Calculated properties

- CaEuFe4Si4 (#65), (010) in-plane biaxial strain of -3%: r²SCAN (remark: doubtful) energy relative to the unstrained cell 18.31 meV/atom, mean in-plane stress, positive in tension -6.493 GPa
- Sc4Bi3Te (#65): GGA-PBEsol density of states within about 0.2 eV of the Fermi level 0.361 states/eV per atom
- thortveitite-type Zn2V2O7: optB88-vdW hole mass (harmonic mean over directions) 1.935 m_e
- Gd2S3-type Y2O3: GGA-PBEsol energy of formation -3.61 eV per atom [expt.: Y2O3 (cubic, Ia-3): formation enthalpy = -1905 kJ/mol, or -3.949 eV/atom (298 K)]
- C11H15AgCl2N2O2 (#1): r2SCAN+D3(BJ)-ATM energy of formation -0.25 eV per atom
- ScSiIO6 (#149): MACE-MPA-0 (machine-learned potential) energy of formation -1.84 eV per atom
- B2 NiO: r2SCAN+SOC (remark: not the ground state) net moment 1.00 μB per atom
- Co4Pd (#139): GGA-PBEsol theoretical band gap 0.00 eV
- CdO (#225), (001) in-plane biaxial strain of -1%: DFT-LDA density of states within about 0.2 eV of the Fermi level 0.192 states/eV per atom, mean Fermi velocity 2.304 10⁵ m/s
- Au4CuBi4 (#121): r²SCAN lattice constant a 6.026 Å, lattice constant c 11.96 Å, density 12.90 g/cm³, mean distance to the nearest neighbour 2.674 Å, shortest distance from Cu to its first shell of neighbours 2.583 Å, longest distance from Cu to its first shell of neighbours 2.787 Å
- MgVO3 (#63), (100) in-plane biaxial strain of +0.8%: HSE longest distance from O to its first shell of neighbours 2.054 Å, strain normal to the (100) plane -0.378 %
- AuSb3O6 (#10): GGA-PBEsol (remark: doubtful) mean electronic relative permittivity 7.454, long-wavelength refractive index (mean over directions) 2.730